Simulation summary

* KClF6 in R-3: HSE06 calculated minimum direct band gap 4.51 eV
* monoclinic O7PdTa2 in P2_1/c: r²SCAN+rVV10 calculated minimum direct band gap 0.73 eV
* tetragonal O4V3 in I4_1md: r²SCAN+U calculated minimum direct band gap 0.61 eV
* orthorhombic MnO5RhSe in P2_12_12_1: r²SCAN+U+rVV10 calculated minimum direct band gap 0.60 eV
* monoclinic N3S2SeTa3 in C2/m: B3LYP calculated minimum direct band gap 1.70 eV, calculated Eg^SOC 1.54 eV, volumetric mass density 5.56 g/cm3, energy relative to competing phases -2 meV/atom
* triclinic Sb2Se5W in P1: r²SCAN+rVV10 calculated minimum direct band gap 0.55 eV
* AgMg2InTe4 in I-4: HSE06 calculated minimum direct band gap 1.90 eV
* tetragonal Au2O4Sr3 in P4_2/nmc: r2SCAN calculated minimum direct band gap 1.36 eV
* monoclinic CrCuO4Ti in C2/m: r²SCAN+U calculated minimum direct band gap 1.67 eV
* SrAgNbO4 in Imma: r2SCAN calculated minimum direct band gap 1.81 eV
* triclinic CoCuF7Sc in P-1: r²SCAN+U calculated minimum direct band gap 1.12 eV
* monoclinic Cs3Pb2RbSn2 in C2: HSE06 calculated minimum direct band gap 1.30 eV